Computed values

## P4/mbm Ta3B2(110) on Fm-3m CaO(100)
r²SCAN+rVV10 results
remark: this method failed a lab check: work of separation
work of separation: 1.80 J/m²

## Pr(0001) [P63/mmc]/Hf3Si2(110) [P4/mbm] stack
r²SCAN+rVV10 results
work of separation: 3.31 J/m²
shortest distance across: 2.99 Å
contact potential: -1.07 eV

## Ir4Si5(001) [P21/m]/YCuO2(11-20) [P63/mmc] stack, lattice match 2
r²SCAN+rVV10 results
remark: this method failed a lab check: work of separation
work of separation: 2.18 J/m²

## I4/m Nb5Te4(110) on Im-3m Ta(100)
r²SCAN+rVV10 results
work of separation: 1.99 J/m²
shortest distance across: 2.68 Å
contact potential: 0.101 eV

## BaY2Si2O7F2 (space group P-1)
G0W0 with spin-orbit coupling results
computed band gap: 8.19 eV

## Fm-3m Pd(110) on I4/m Ga2Te5(100), fit 3
r²SCAN+rVV10 results
shortest distance across: 2.48 Å
interface dipole: -0.622 eV

## Si3N4(10-10) [P63/m] with an Al(110) [Fm-3m] overlayer, lattice match 2
r²SCAN+rVV10 with HSE06 band edges results
remark: this method failed a lab check: a barrier's change between two metals on one substrate
electron barrier: 2.73 eV
hole barrier: 3.06 eV

## Pt2B(10-10) [P63/mmc]/GeS(100) [Pnma] stack
r²SCAN+rVV10 results
shortest distance across: 2.18 Å
interface dipole: 1.12 eV

## CaF2(111) [Fm-3m]/YOF(0001) [R-3m] stack
r²SCAN+rVV10 results
work of separation: 1.23 J/m²
shortest distance across: 2.31 Å
interface dipole: -0.530 eV

## MgNi4Ga3 (space group R-3m)
r²SCAN+rVV10 results
work of adhesion to sapphire(0001) by r2SCAN+rVV10: 1.49 J/m²
energy of the interface with sapphire(0001) by r2SCAN+rVV10: 2.20 J/m²
wetting ratio with sapphire(0001) by r2SCAN+rVV10: 0.48

## Si(111) [Fd-3m] covered by InSe(0001) [P63/mmc], lattice match 2
r²SCAN+rVV10 with HSE06 band edges results
valence offset (film less substrate): 0.203 eV
conduction offset (film less substrate): 0.209 eV

## 2D heterostructure YOBr/MoTe2
r²SCAN+rVV10 results
binding energy: 12.8 meV/Å²
spacing: 3.77 Å
interface dipole: -0.0755 eV

## Cu2ZnSnS4(100) [I-4] covered by CsPbCl3(100) [Pm-3m]
r²SCAN+rVV10 with HSE06 band edges results
valence offset (film less substrate): 0.539 eV
conduction offset (film less substrate): 0.762 eV

## 2D heterostructure HfNI/In2Se3-tet
HSE06 with r²SCAN's spin-orbit shift results
computed lower sheet's gap: 1.50 eV
computed upper sheet's gap: 1.37 eV

## Ge0.25Si0.75–Si heterointerface (substrate: Si(001))
HSE06+SOC results
electron barrier from the first layer into the second: -0.0772 eV
hole barrier from the first layer into the second: 0.264 eV
computed first layer's gap: 0.936 eV
computed second layer's gap: 1.12 eV
measured: the interface of Si with Si0.75Ge0.25: conduction band offset = 0 eV (in size, film, strained, on unstrained Si (y = 0), error 60 meV, in situ x-ray photoemission); the interface of Si0.75Ge0.25 with Si: valence band offset = 0.13 eV (Si0.75Ge0.25's edge is the higher)

## Ge(100) [Fd-3m]/BaHfN2(001) [P4/nmm] stack
r²SCAN+rVV10 results
work of separation: 2.14 J/m²
shortest distance across: 1.97 Å
interface dipole: 4.09 eV

## BaTe2(112) [I4/mcm]/CuInSe2(110) [I-42d] stack
r²SCAN+rVV10 results
work of separation: 0.602 J/m²
shortest distance across: 2.57 Å
interface dipole: -1.20 eV

## TiAl3(001) [I4/mmm]/Tl2PtCl6(110) [Fm-3m] stack
r²SCAN+rVV10 results
remark: this method failed a lab check: work of separation
work of separation: 1.53 J/m²

## HfMnGe (space group Pnma)
r²SCAN results
bulk modulus: 129 GPa

## RbSmSe2(10-14) [R-3m] with an Ag(111) [Fm-3m] overlayer, lattice match 2
r²SCAN+rVV10 with HSE06 band edges results
remark: this method failed a lab check: a barrier's change between two metals on one substrate; 4f levels left out
electron barrier: 0.608 eV
hole barrier: 1.90 eV

## CuGaS2(103) [I-42d] covered by Sr2Si(100) [Pnma]
r²SCAN+rVV10 with HSE06 band edges results
valence offset (film less substrate): 0.459 eV
conduction offset (film less substrate): -0.932 eV

## BaMn/a-Al2O3 gate stack
r²SCAN results
remark: a learned potential made the glass; this method failed a lab check: effective work function on HfO₂
effective work function: 3.31 eV

## Rh(111) on SiO2(0001) (quartz structure)
r²SCAN+rVV10 results
remark: this method failed a lab check: a work of adhesion's change between two substrates
work of separation: 0.380 J/m²
work of adhesion (at most twice the metal's surface energy): 0.381 J/m²
contact angle: 149 degrees

## Ag0.5K0.5NbO3–LaScO3 heterointerface (substrate: PbTiO3(001))
a dielectric-dependent hybrid+SOC results
hole barrier from the first layer into the second: 0.376 eV
computed first layer's gap: 2.70 eV
computed second layer's gap: 6.21 eV

## P213 PdGa(100) on I-42d ZnSiAs2(100)
r²SCAN+rVV10 with HSE06 band edges results
remark: this method failed a lab check: a barrier's change between two metals on one substrate
electron barrier: 1.23 eV
hole barrier: 0.461 eV

## ThNiSn(110) [F-43m] with a Pd(110) [Fm-3m] overlayer
r²SCAN+rVV10 with HSE06 band edges results
remark: this method failed a lab check: a barrier's change between two metals on one substrate
electron barrier: 0.0107 eV
hole barrier: 0.221 eV

## Ir(111) on LiNbO3(11−20) (lithium niobate structure)
r²SCAN+rVV10 results
spacing: 1.74 Å

## 2D heterostructure BiITe/BiOI
HSE06 with r²SCAN's spin-orbit shift results
computed lower sheet's gap: 2.01 eV
computed upper sheet's gap: 1.17 eV

## BAs(110) [F-43m] covered by BaSnO3(110) [Pm-3m]
r²SCAN+rVV10 with HSE06 band edges results
valence offset (film less substrate): -2.68 eV
conduction offset (film less substrate): -1.85 eV

## PtP2(100) [Pa-3] covered by NaHoS2(10-14) [R-3m]
r²SCAN+rVV10 with HSE06 band edges results
remark: 4f levels left out
valence offset (film less substrate): -1.83 eV
conduction offset (film less substrate): -0.482 eV

## YGe(111) [Cmcm]/Ba3As2O8(01-15) [R-3m] stack
r²SCAN+rVV10 results
shortest distance across: 2.27 Å
interface dipole: 1.16 eV

## interface between Nb5Si3 and Si(111)
r²SCAN results
interface energy: 1.29 J/m²